Simulation summary

GGA-PBE predicts that CdIn$_{2}$SnO$_{6}$ (P$\bar{6}$m2, #187) (remark: doubtful: it includes the strain energy of another functional's geometry) has an energy of formation of -1.25 eV per atom.

PBE+U gives K$_{3}$MgNi$_{2}$F$_{9}$ (P4/mmm, #123) an energy of formation of -2.97 eV per atom.